Simulation summary

formula; case; method; remark; result
(CH₃)₂NNH₂* dissociation to CH₃N(CH₂)NH₂* + H* on CH₂CHCH₂/Ir(111) with 2.9 CH₂CHCH₂ species/nm²; 1.03 nm² cell; harmonic transition-state theory on optB88-vdW//rev-vdW-DF2; "the same calculation in rev-vdW-DF2 missed its lab check on clean surfaces' barriers; the layer rearranges into a higher form than its reference, and a lower one may exist; may be too fast, as any rise to the separated fragments isn't counted"; "base-10 logarithm of the forward reaction rate constant in s⁻¹ at 200 °C 7.4; base-10 logarithm of the forward reaction rate constant in s⁻¹ at 300 °C 8.5; base-10 logarithm of the forward reaction rate constant in s⁻¹ at 400 °C 9.2"
reaction Ru(CH3)Cp(CO)2* → Ru(CH3)Cp(CO)* + CO* on Ru(0001) precovered with 6.3 CH3 per nm²; 1.59 nm² cell; harmonic transition-state theory on r2SCAN+rVV10//rev-vdW-DF2; "the same calculation in rev-vdW-DF2 missed its lab check on clean surfaces' barriers; the layer rearranges into a higher form than its reference, and a lower one may exist; the search may have missed a lower arrangement of the layer; may be too fast, as any rise to the separated fragments isn't counted"; "base-10 logarithm of the forward reaction rate constant in s⁻¹ at 200 °C 9.0; base-10 logarithm of the forward reaction rate constant in s⁻¹ at 300 °C 9.6; base-10 logarithm of the forward reaction rate constant in s⁻¹ at 400 °C 10.1"
CH₃CH₂OH* → CH₂CH₂OH* + H* on Rh(111) at an hfac precoverage of 1.3 nm⁻²; 1.57 nm² cell, hfac: hexafluoroacetylacetonate; harmonic transition-state theory on optB88-vdW//rev-vdW-DF2; the same calculation in rev-vdW-DF2 missed its lab check on clean surfaces' barriers; "base-10 logarithm of the forward reaction rate constant in s⁻¹ at 200 °C 5.3; base-10 logarithm of the forward reaction rate constant in s⁻¹ at 300 °C 6.5; base-10 logarithm of the forward reaction rate constant in s⁻¹ at 400 °C 7.3; base-10 logarithm of the per-site reverse rate constant in s⁻¹ at 300 °C and unit coverages 7.5"
*AlH₃Cl → *AlH₂Cl + *H over Mo(110); -; harmonic transition-state theory on RPBE//rev-vdW-DF2; "a bond is so stretched that an adsorbate may be little more than its pieces; the path may not begin at the reactant's pose; no saddle was found on the path"; "base-10 logarithm of the forward reaction rate constant in s⁻¹ at 200 °C 9.5; base-10 logarithm of the forward reaction rate constant in s⁻¹ at 300 °C 10.1; base-10 logarithm of the forward reaction rate constant in s⁻¹ at 400 °C 10.5"